First-principles data

With r2SCAN meta-GGA, we obtain for Au₃CuSn₂Sb₂ [P2/m, monoclinic] (1/1 SL) a calculated density of 10.54 g cm⁻³, an average distance from each atom to its closest neighbor of 2.754 Å, an a-axis length of 5.468 Å, a b-axis length of 4.306 Å, a c lattice constant of 7.595 Å and a ∠(a, c) of the conventional cell of 90.40 °. With DFT (PBEsol), we obtain for Mg₂SSe [R3m, rhombohedral] a calculated density of 2.729 g cm⁻³, an average distance from each atom to its closest neighbor of 2.478 Å, an a-axis length of 4.093 Å, a c lattice constant of 20.09 Å and an average distance between Se and its 4 nearest neighbours of 2.547 Å. Calculations on FeMnPdNi [Pmmm] with DFT (PBEsol) yield a calculated density of 9.235 g cm⁻³, an average distance from each atom to its closest neighbor of 2.580 Å, an a-axis length of 3.611 Å, a b-axis length of 3.686 Å, a c lattice constant of 3.727 Å and an average distance between Mn and its 12 nearest neighbours of 2.599 Å. With DFT (PBE), we obtain for TaNbPSbS₂ [Cm, monoclinic] (1/1 SL) a calculated density of 6.976 g cm⁻³, an average distance from each atom to its closest neighbor of 2.514 Å, an a-axis length of 8.829 Å, a b-axis length of 3.316 Å, a c lattice constant of 8.046 Å and a ∠(a, c) of the conventional cell of 97.44 °. With r2SCAN meta-GGA, we obtain for TaNb5C6 [P-62m] a calculated density of 8.866 g cm⁻³, an average distance from each atom to its closest neighbor of 2.236 Å, an a-axis length of 5.385 Å, a c lattice constant of 5.352 Å and an average distance between C and its 6 nearest neighbours of 2.239 Å. Calculations on Hf₃Zr₃C₂N₂ [Pm, monoclinic] (2/2 SL) with DFT-LDA yield a calculated density of 10.16 g cm⁻³, an average distance from each atom to its closest neighbor of 2.227 Å, an a-axis length of 8.614 Å, a b-axis length of 3.241 Å, a c lattice constant of 10.74 Å and a ∠(a, c) of the conventional cell of 110.2 °. With DFT (PBE), we obtain for In₂Ga₂Sb₃As [Pm, monoclinic] (2/2 SL) a calculated density of 5.318 g cm⁻³, an average distance from each atom to its closest neighbor of 2.680 Å, an a-axis length of 7.695 Å, a b-axis length of 4.470 Å, a c lattice constant of 14.69 Å and a ∠(a, c) of the conventional cell of 90.06 °. With r2SCAN+rVV10, we obtain for Sn4SSeTe2 [Pm] a calculated density of 5.967 g cm⁻³, an average distance from each atom to its closest neighbor of 2.802 Å, an a-axis length of 4.725 Å, a b-axis length of 4.226 Å, a c lattice constant of 11.72 Å and a ∠(a, c) of the conventional cell of 90.36 °. Calculations on InMgSiN₃ [Cc, monoclinic] with r2SCAN meta-GGA yield a calculated density of 4.806 g cm⁻³, an average distance from each atom to its closest neighbor of 1.856 Å, an a-axis length of 9.886 Å, a b-axis length of 5.711 Å, a c lattice constant of 5.122 Å and a ∠(a, c) of the conventional cell of 90.16 °. With DFT (PBE), we obtain for Mg₃S₂Se [P3̄m1, trigonal] a calculated density of 3.181 g cm⁻³, an average distance from each atom to its closest neighbor of 2.647 Å, an a-axis length of 3.760 Å, a c lattice constant of 9.212 Å and an average distance between Mg and its 6 nearest neighbours of 2.659 Å. With DFT (PBEsol), we obtain for CdHgZn2Se2Te2 [Pmm2] (2 + 2 superlattice) a calculated density of 6.353 g cm⁻³, an average distance from each atom to its closest neighbor of 2.563 Å, an a-axis length of 4.265 Å, a b-axis length of 17.23 Å, a c lattice constant of 6.097 Å and an average distance between Cd and its 4 nearest neighbours of 2.704 Å. With DFT (PBE), we obtain for CoNiGeSi [P2₁/m, monoclinic] (1/1 SL) a calculated density of 7.082 g cm⁻³, an average distance from each atom to its closest neighbor of 2.305 Å, an a-axis length of 5.216 Å, a b-axis length of 3.309 Å, a c lattice constant of 5.933 Å and a ∠(a, c) of the conventional cell of 90.44 °. Calculations on TaWMo₄ [Cmmm, orthorhombic] (1/1 SL) with r2SCAN meta-GGA yield a calculated density of 12.93 g cm⁻³, an average distance from each atom to its closest neighbor of 2.721 Å, an a-axis length of 3.175 Å, a b-axis length of 4.514 Å, a c lattice constant of 13.42 Å and an average distance between W and its 8 nearest neighbours of 2.743 Å. With DFT (PBE), we obtain for Sr₂SeS [P4/nmm, tetragonal] (4/4 SL) a calculated density of 4.018 g cm⁻³, an average distance from each atom to its closest neighbor of 3.045 Å, an a-axis length of 4.376 Å, a c lattice constant of 24.71 Å, an average distance between Se and its 6 nearest neighbours of 3.116 Å and an average distance between S and its 6 nearest neighbours of 3.069 Å. Calculations on Sn₂Pb₂Se₂TeS [P4/mmm, tetragonal] (3/3 SL) with r2SCAN meta-GGA yield a calculated density of 6.888 g cm⁻³, an average distance from each atom to its closest neighbor of 3.004 Å, an a-axis length of 4.364 Å, a c lattice constant of 36.82 Å, an average distance between Te and its 6 nearest neighbours of 3.122 Å and an average distance between S and its 6 nearest neighbours of 3.039 Å. Calculations on Fe₂NiPtB₄ [Pm, monoclinic] (1/1 SL) with DFT (PBEsol) yield a calculated density of 10.10 g cm⁻³, an average distance from each atom to its closest neighbor of 1.971 Å, an a-axis length of 3.972 Å, a b-axis length of 3.112 Å, a c lattice constant of 5.438 Å and a ∠(a, c) of the conventional cell of 91.01 °. Calculations on PdBrCl [P2/c, monoclinic] (2/2 SL) with rev-vdW-DF2 yield a calculated density of 4.812 g cm⁻³, an average distance from each atom to its closest neighbor of 2.394 Å, an a-axis length of 12.43 Å, a b-axis length of 3.883 Å, a c lattice constant of 6.481 Å and a ∠(a, c) of the conventional cell of 101.9 °. With DFT (PBE), we obtain for NbMo₃ [P4/mmm, tetragonal] a calculated density of 9.714 g cm⁻³, an average distance from each atom to its closest neighbor of 2.755 Å, an a-axis length of 3.190 Å, a c lattice constant of 6.394 Å and an average distance between Nb and its 8 nearest neighbours of 2.785 Å. Calculations on PbSiSnGe [Pm, monoclinic] (1/1 SL) with DFT (PBEsol) yield a calculated density of 6.105 g cm⁻³, an average distance from each atom to its closest neighbor of 2.561 Å, an a-axis length of 7.501 Å, a b-axis length of 4.282 Å, a c lattice constant of 7.654 Å and a ∠(a, c) of the conventional cell of 109.3 °. Calculations on VW [P4/nmm, tetragonal] (2/2 SL) with DFT (PBE) yield a calculated density of 13.20 g cm⁻³, an average distance from each atom to its closest neighbor of 2.659 Å, an a-axis length of 3.097 Å, a c lattice constant of 6.160 Å, an average distance between V and its 8 nearest neighbours of 2.659 Å and an average distance between W and its 8 nearest neighbours of 2.696 Å. Calculations on Mg₂CdAsP [P4̄m2, tetragonal] (2/2 SL) with DFT (PBEsol) yield a calculated density of 4.360 g cm⁻³, an average distance from each atom to its closest neighbor of 2.643 Å, an a-axis length of 3.836 Å, a c lattice constant of 13.81 Å, an average distance between As and its 7 nearest neighbours of 2.742 Å and an average distance between P and its 7 nearest neighbours of 2.703 Å. Calculations on Mn₃Fe₃Sn₂ [P6̄m2, hexagonal] with DFT (PBEsol) yield a calculated density of 8.970 g cm⁻³, an average distance from each atom to its closest neighbor of 2.494 Å, an a-axis length of 5.392 Å, a c lattice constant of 4.190 Å and an average distance between Sn and its 12 nearest neighbours of 2.703 Å. With DFT (PBE), we obtain for Mn₂Ni₂SeSTe₂ [P3m1, trigonal] (1/1 SL) (remark: doubtful) a calculated density of 6.740 g cm⁻³, an average distance from each atom to its closest neighbor of 2.583 Å, an a-axis length of 3.812 Å, a c lattice constant of 11.62 Å, an average distance between Se and its 6 nearest neighbours of 2.596 Å and an average distance between S and its 6 nearest neighbours of 2.553 Å. Calculations on BaSrHfSnO6 [F-43m] (1 + 1 superlattice) with r2SCAN meta-GGA yield a calculated density of 7.353 g cm⁻³, an average distance from each atom to its closest neighbor of 2.229 Å, an a-axis length of 8.235 Å, an average distance between Hf and its 6 nearest neighbours of 2.060 Å and an average distance between Sn and its 6 nearest neighbours of 2.058 Å. With DFT (PBE), we obtain for ZrSnHf₂O₈ [Cmmm, orthorhombic] (2/2 SL) a calculated density of 7.519 g cm⁻³, an average distance from each atom to its closest neighbor of 2.096 Å, an a-axis length of 6.876 Å, a b-axis length of 6.897 Å, a c lattice constant of 12.94 Å and an average distance between Sn and its 6 nearest neighbours of 2.101 Å. With DFT (PBE), we obtain for Fe₄NiPtB₆ [Amm2, orthorhombic] (1/1 SL) a calculated density of 8.881 g cm⁻³, an average distance from each atom to its closest neighbor of 1.978 Å, an a-axis length of 9.380 Å, a b-axis length of 2.931 Å, a c lattice constant of 7.372 Å and an average distance between Ni and its 7 nearest neighbours of 2.160 Å. Calculations on ZrTiSi₂N₄O₂ [P1, triclinic] (1/1 SL) with DFT (PBE) yield a calculated density of 3.187 g cm⁻³, an average distance from each atom to its closest neighbor of 1.731 Å, an a-axis length of 5.316 Å, a b-axis length of 5.580 Å, a c lattice constant of 5.681 Å and an average distance between Zr and its 5 nearest neighbours of 2.145 Å. With PBE+D3(BJ), we obtain for ZrSnSe4 [P2/m] a calculated density of 5.780 g cm⁻³, an average distance from each atom to its closest neighbor of 2.698 Å, an a-axis length of 5.972 Å, a b-axis length of 3.773 Å, a c lattice constant of 6.708 Å and a ∠(a, c) of the conventional cell of 92.19 °. With DFT (PBEsol), we obtain for Al₂Ga₂N₂PAs [Pm, monoclinic] (3/3 SL) a calculated density of 4.313 g cm⁻³, an average distance from each atom to its closest neighbor of 2.049 Å, an a-axis length of 5.901 Å, a b-axis length of 10.51 Å, a c lattice constant of 6.097 Å and a ∠(a, c) of the conventional cell of 90.02 °. With DFT (PBE), we obtain for CoNiGe₄ [P4/mmm, tetragonal] a calculated density of 7.300 g cm⁻³, an average distance from each atom to its closest neighbor of 2.463 Å, an a-axis length of 4.033 Å, a c lattice constant of 5.708 Å and an average distance between Ge and its 4 nearest neighbours of 2.470 Å. With DFT (PBE), we obtain for Cs₂Sn₂IBrCl₄ [P4/mmm, tetragonal] (2/2 SL) a calculated density of 3.614 g cm⁻³, an average distance from each atom to its closest neighbor of 3.082 Å, an a-axis length of 5.630 Å, a c lattice constant of 24.69 Å, an average distance between Br and its 2 nearest neighbours of 2.920 Å and an average distance between I and its 2 nearest neighbours of 3.253 Å. With r2SCAN meta-GGA, we obtain for Mg₃Sb₂As₄ [P4̄3m, cubic] a calculated density of 4.060 g cm⁻³, an average distance from each atom to its closest neighbor of 2.728 Å, an a-axis length of 6.316 Å and an average distance between As and its 5 nearest neighbours of 2.733 Å.